## PbTiS$_3$ (space group Pm-3m)
LDA results
near-Fermi-level density of states (DOS, window half-width ≈ 0.2 eV): 0.328 states/eV per atom

## Hf$_2$Ti$_2$C$_3$N (space group R3m), P = 6 GPa
optB88-vdW results
near-Fermi-level density of states (DOS, window half-width ≈ 0.2 eV): 0.177 states/eV per atom

## La$_2$NiZnSb$_4$ (space group P-4m2)
AM05 results
near-Fermi-level density of states (DOS, window half-width ≈ 0.2 eV): 0.339 states/eV per atom

## TeMoO$_6$, 2D sheet, using the WMoO$_6$ cell parameters
PBE results
near-Fermi-level density of states (DOS, window half-width ≈ 0.2 eV): 0.131 states/eV per atom